Computed values

the gas-phase reaction Ru(C2H5)Cp(CO)2 + SiH(NH2)3 → RuHCp(CO)2 + Si(NH2)3(CH2CH3) (second reactant: a molecular model of a hydride on nitride; surface modeled: silicon nitride) was studied in ωB97X-D3(BJ), where its Ru–H internuclear separation for the new bond in the first-listed product equals 1.58 Å, its Mayer bond order of the new Ru-H bond in the first product equals 0.82, its first product's Hirshfeld charge on ruthenium equals 0.26 e, its length of the newly formed Si–C bond in the second product equals 1.87 Å, its MBO(Si–C) for the new bond in the second product equals 1.07 and its Si Hirshfeld charge (product 2) equals 0.44 e.